Computed values

When Cu2HgSnSe2S2 in Fmm2 is calculated with r2SCAN meta-GGA (remark: doubtful: the gap is so narrow that the bands may be crossed or inverted), the calculated band gap is 0.06 eV.
When tetragonal NbO4Y(001) surface (film 5.4 angstroms in thickness) is calculated with SCAN+rVV10 (remark: doubtful: it includes the strain energy of another functional's geometry), the surface energy is 1.15 J/m².
We ran r2SCAN+SOC on germanium substituting for silicon (next to 1 Mo, 5 Si and 4 W) in HfMoSi8W2 in Fmmm, no. 69 (1 out of 16) and found that its density of states within about 0.4 eV of the Fermi level is 0.271 states/eV per atom.
We ran r2SCAN meta-GGA on S4SiSn2 in Cm, no. 8 and found that its formation energy is -0.56 eV per atom.
When Ag8Au2Zn(110) surface in C2/m, no. 12 (film 7.8 angstroms in thickness) is calculated with r2SCAN+SOC (remark: doubtful), the density of states within about 0.2 eV of the Fermi level is 0.272 states/eV per atom.
When C2NbTa(001) surface in I41/amd, no. 141 (film 11.1 angstroms in thickness) is calculated with r2SCAN meta-GGA, the calculated band gap is 0.00 eV.
When antimony substituting for sulfur (next to 4 Zn) in Cd2S5Zn3 in Cm, no. 8 (1 out of 15) is calculated with HSE06 hybrid DFT (remark: doubtful: the run may have ended in a false, metastable or unconverged electronic or spin state), the calculated widest gap near the Fermi level is 1.540 eV, the net spin moment of the cell is 0.000 μB and the largest spin moment on one atom is 0.000 μB.
When CuNb5 in P4/mmm, no. 123 is calculated with PET-OMat-S (machine-learned potential), the elastic constant C44 is 18.58 GPa, the Poisson's ratio (Hill average) is 0.415, the longitudinal speed of sound in a polycrystal is 4.984 km/s, the transverse speed of sound in a polycrystal is 1.901 km/s and the elastic Debye temperature is 248.1 K.
We ran DFT-LDA on As2HfMg(11-20) surface in R-3m, no. 166 (film 9.5 angstroms in thickness) (remark: doubtful: it includes the strain energy of another functional's geometry) and found that its surface energy is 1.35 J/m².
When CoHf6Pd2(010) surface in Amm2, no. 38 (film 6.9 angstroms in thickness) is calculated with BEEF-vdW (remark: doubtful: it includes the strain energy of another functional's geometry), the surface energy is 1.57 J/m².
We ran HSEsol on a neutral germanium interstitial in BaGe4Pd6 in P-6m2, no. 187 (33-atom supercell) and found that its density of states within about 0.4 eV of the Fermi level is 0.330 states/eV per atom.
We ran r2SCAN meta-GGA on the (10-10) surface of Nb2PdAl3 in P63/mmc (9.0 Å film) and found that its surface energy is 2.16 J/m².